Calculated properties

Crystal	Symmetry	Case	Method	Remark	Result
Au2PdSn3	R-3c	-	DFT (PBEsol)	-	volume 21.4 Å³/atom
In₂GaAlSb₄	Pmm2	-	DFT (PBEsol)	-	elastic Debye temperature 222.3 K
CsRbIn2BrCl5	Imm2	-	DFT (PBEsol)	-	density 3.568 g/cm³; mean distance to the nearest neighbour 2.799 Å; lattice constant a 7.597 Å; lattice constant b 7.745 Å; lattice constant c 11.15 Å; mean distance from the In site to its 6 nearest neighbours 2.740 Å
CoNiAl	F-43m	-	SevenNet-0 (machine-learned potential)	without LO-TO splitting	top optical phonon 311 cm-1
TiSn₃S₈	Pm	-	rev-vdW-DF2	-	energy of formation -0.71 eV/atom
In₂Au₂O₃S₃	C2	(100) in-plane biaxial strain of +1%	SevenNet-0 (machine-learned potential)	-	energy relative to the unstrained cell 0.470 meV/atom; mean in-plane stress, positive in tension 0.381 GPa
VS₂	-	2D sheet, uniaxially strained in-plane by +3%, normal to a shortest lattice vector	DFT-LDA	-	density of states within about 0.2 eV of the Fermi level 0.661 states/eV per atom; spin polarisation near the Fermi level -20.74 %; largest spin moment on one atom 0.729 μB
WSeTe	Pm	(001) in-plane biaxial strain of +1%	PBE+D3(BJ)	-	lattice constant a 6.156 Å; lattice constant b 3.402 Å; lattice constant c 13.26 Å; density 9.376 g/cm³; mean distance to the nearest neighbour 2.642 Å; shortest distance from Te to its first shell of neighbours 2.703 Å
BaSc₂TiO₆	R32	-	DFT (PBEsol)	-	calculated smallest direct gap 2.229 eV
PtNi₃Si₄	Cmc2₁	-1.6% strain applied along the [010] axis	GFN1-xTB (tight binding)	doubtful: it relaxed to a cell whose proportions differ from the given one's by over 8%	volume 14.6 Å³/atom
Ti₆TaVC₄	Cm	-	SevenNet-0 (machine-learned potential)	-	bulk modulus 134 GPa
Mg₃Se₂Te	P3m1	(0001) in-plane biaxial strain of -0.75%	DFT (PBEsol)	-	strain normal to the (0001) plane 0.759 %
SnPtS4	P-3m1	+2.25% biaxial strain in the (0001) plane, other dimensions held	PBE+D3(BJ)	-	mean electron mass 0.42 m_e
Y₂AlInN₄	Cm	-	PET-OMAD-S+D3(BJ) (machine-learned potential)	-	bulk modulus 144 GPa
Mg2AsI	R3m	+1.5% biaxial strain in the (0001) plane	PET-OMAD-S (machine-learned potential)	-	energy relative to the unstrained cell 3.254 meV/atom; mean in-plane stress, positive in tension 1.127 GPa
TaW₂	Fmmm	-	LAK	-	density of states within about 0.2 eV of the Fermi level 0.467 states/eV per atom; mean Fermi velocity 6.928 10⁵ m/s